Computed values

wurtzite magnesia, (0001)-plane biaxial strain: +2.25%, cell clamped out of plane by PBE -> computed smallest valence-to-conduction band gap at the same k-point 3.106 eV [lab value: unstrained MgO (Fm-3m): band gap 7.7 eV (approximate)]
ordered SnS₁.₅Se₀.₅ (P3m1) by GW (G0W0@PBEsol) -> computed smallest valence-to-conduction band gap at the same k-point 1.617 eV
Mg₂AsBr (R3m), 2 GPa by HSE06@PBE -> computed smallest valence-to-conduction band gap at the same k-point 0.877 eV
pyrite-type ruthenium ditelluride by r²SCAN -> computed smallest valence-to-conduction band gap at the same k-point 0.514 eV
ordered ScIn₀.₅Al₀.₅O₃ (P6̄m2), 16 GPa by GW (G0W0@PBEsol) -> computed smallest valence-to-conduction band gap at the same k-point 5.040 eV
Ga₂BAl₃N₆ (P31m), (0001)-plane biaxial strain: +2%, cell clamped out of plane by HSE06@PBE -> computed smallest valence-to-conduction band gap at the same k-point 4.334 eV
MgSnS₂ (P4/nmm), 2 GPa by GLLB-SC -> computed smallest valence-to-conduction band gap at the same k-point 2.069 eV
zirconium nitride iodide, nanosheet by HSE06@PBE -> computed smallest valence-to-conduction band gap at the same k-point 3.032 eV